We ran ωB97M-V//ωB97X-D3(BJ) on the gas-phase dissociative electron attachment e⁻ + MoSCl2 → MoCl2⁻ + S (remark: not checked against measurements) and found that its minimum energy thermochemically required for the reaction at 0 K is 2.06 eV.